Calculated properties

compound	system	theory	remark	enthalpy change of the reaction at 298 K [eV]
the reaction 5 MoO2Cl2(g) + 11 Si2Cl6(g) + 10 H2(g) → Mo5Si3(s) + 19 SiCl4(g) + 10 H2O(g)	-	ωB97M(2) with measured sublimation enthalpies and rev-vdW-DF2's formation energy of the solid	the same calculation in ωB97M-V missed its lab check	-13.96
reaction MoOCl4(g) + 7/3 SiH3CH3(g) → MoSi2(s) + 1/3 SiCl3CH3(g) + CO(g) + 3 H2(g) + CH4(g) + 3 HCl(g)	-	ωB97M-V with measured sublimation enthalpies and rev-vdW-DF2's formation energy of the solid	this method missed its lab check	-2.02
reaction Cu(acac)2(g) → Cu(s) + 15/8 CH3CCH(g) + 2 CH2CO(g) + 3/8 CO2(g) + 5/4 H2O(g)	acac: acetylacetonate	ωB97M(2) with measured sublimation enthalpies	the same calculation in ωB97M-V missed its lab check	5.07
the reaction Ni(CH2CHCH2)Cp(g) + 21/2 O2(g) → Ni(s) + 8 CO2(g) + 5 H2O(g)	-	ωB97M-V with measured sublimation enthalpies	this method missed its lab check	-47.22
reaction Ni(dmap)2(g) + 3 SiH2I2(g) → NiSi(s) + 2 SiI3OCH(CH2N(CH3)2)(CH3)(g) + 3 H2(g)	dmap: 1-dimethylamino-2-propoxide	CCSD(T) with measured sublimation enthalpies and rev-vdW-DF2's formation energy of the solid	-	-3.47
reaction Ru(Me-amd)2(CO)2(g) + 5 O2(g) → Ru(s) + 6 CO2(g) + 4 HCN(g) + 7 H2(g)	Me-amd: N,N'-dimethylacetamidinate	CCSD(T) with measured sublimation enthalpies	-	-16.07
reaction Ir(EtCp)(cod)(g) + AlH3(N(CH3)3)(g) → IrAl(s) + cyclo[C(CHCH3)CHCHCHCH](g) + N(CH3)3(g) + 4 C2H4(g)	cod: 1,5-cyclooctadiene	CCSD(T) with measured sublimation enthalpies and rev-vdW-DF2's formation energy of the solid	-	0.92
the reaction 2 WOCl4(g) + B2H6(g) → W(s) + WO2Cl2(g) + 2 BCl3(g) + 3 H2(g)	-	ωB97M-V with measured sublimation enthalpies	this method missed its lab check	-2.40
Pt(CH<sub>3</sub>)<sub>2</sub>(CO)<sub>2</sub> (g) + 2 H<sub>2</sub>O (g) = Pt (s) + 4 CO (g) + 5 H<sub>2</sub> (g)	-	CCSD(T) with measured sublimation enthalpies	-	2.85
reaction Ir(hfac)(CO)2(g) + 5 NH3(g) → Ir(s) + 2 CO2(g) + 5 HCN(g) + 5/2 H2(g) + 6 HF(g)	hfac: hexafluoroacetylacetonate	CCSD(T) with measured sublimation enthalpies	-	3.71
reaction Ni(CH2CHCH2)Cp(g) + 2 Al(CH3)3(g) → NiAl(s) + 1/8 Al(CH3)2Cp(g) + 7/8 Al(CH2CHCH2)(CH3)2(g) + CpH(g) + 15/8 C2H4(g) + 7/4 H2(g)	-	ωB97M-V with measured sublimation enthalpies and rev-vdW-DF2's formation energy of the solid	this method missed its lab check	-0.35
reaction Sc(acac)3(g) + SiH3Cl(g) → ScSi(s) + 9/4 CH3C(O)CHCCH2(g) + 15/4 CO(g) + 19/4 H2(g) + HCl(g)	acac: acetylacetonate	ωB97M-V with measured sublimation enthalpies and rev-vdW-DF2's formation energy of the solid	this method missed its lab check	13.57